Simulation summary

* Au3NbTe4 (P-43m), Co on Nb's site: r2SCAN+rVV10 with HSE06 band edges zero-phonon line for hole capture in charge state -2 1.09 eV, reorganization energy for hole capture by the q = -2 defect 0.21 eV, average phonon energy for hole capture in charge state -2 10 meV, lower bound on the Huang–Rhys factor S for hole capture in charge state -2 21.1, classical barrier for nonradiative hole capture in charge state -2 0.92 eV, luminescence band maximum for radiative capture of a hole by the defect with charge -2 0.88 eV
* V9S8(001) (P1, No. 1), terminated by V2S2 over 2 S, from the bulk band edges: HSE06 E_vac − E_VBM 4.75 eV
* monoclinic HfO2 (P21/c, No. 14), Sn-S pair (Sn_{Hf}–S_{O}): HSE06 (remark: a level of S_O–Sn_Hf may be missing) metastable (4+/5+) defect level above the top of the valence band 0.18 eV, metastable (4+/5+) defect level below the bottom of the conduction band 5.50 eV, metastable (3+/4+) defect level above the top of the valence band 2.23 eV, metastable (3+/4+) defect level below the bottom of the conduction band 3.46 eV, metastable (2+/3+) defect level above the top of the valence band 0.91 eV, metastable (2+/3+) defect level below the bottom of the conduction band 4.78 eV
* W2MoSe2S4 (P-6m2), Mn on W's site, in the growth that favours it most: r2SCAN+rVV10 with HSE06 band edges midgap formation energy 1.90 eV
* Ca2Si5N8 (Cc, No. 9), neutral vacant N site (Va_{N}), lattice site 4a (0.49 0.14 0.93), μ_N at the N-rich limit: r2SCAN formation energy before relaxation 5.22 eV, total magnetic moment change ΔM 1 Bohr magnetons
* CuGe2As3(110) (Cc, No. 9), terminated by half a plane of As over Cu: r2SCAN averaged surface energy E_surf 0.80 J/m², mean tensile surface stress averaged over in-plane directions 1.6 N/m
* YSc3O6(10-1) (P21/m, No. 11), terminated by 2 O over Y, from the bulk band edges: r2SCAN conduction band minimum below the vacuum level 2.05 eV
* Cu2SiS3 (Cmc21), P on Si's site: HSE06 (remark: further charges may be stable) (1−/1+) defect level above the top of the valence band 0.69 eV, (1−/1+) defect level below the bottom of the conduction band 1.77 eV